Simulation summary

At the r2SCAN+rVV10 level, Al at the Ga position (AlGa) (5-fold site) in Ba2Zn4Ga3Ge (C222) (substituted fraction x = 1/9) shows a near-Fermi-level density of states (DOS, window half-width ≈ 0.4 eV) of 0.416 states/eV per atom.

At the PBEsol level, a neutral Y-site vacancy (VY) (site 4 of 4) in Y5Ga3 (C2/m) (32 atoms per supercell) shows a near-Fermi-level density of states (DOS, window half-width ≈ 0.4 eV) of 1.035 states/eV per atom.

At the r²SCAN level, Ni10Sn3 (P6_3/m) shows a near-Fermi-level density of states (DOS, window half-width ≈ 0.4 eV) of 1.117 states/eV per atom.

According to rev-vdW-DF2, a neutral Rh-site vacancy (VRh) (next to 8 Rh and 4 Sn) in WRh6Sn (P4/mmm) (32 atoms per supercell) has a near-Fermi-level density of states (DOS, window half-width ≈ 0.4 eV) of 0.705 states/eV per atom.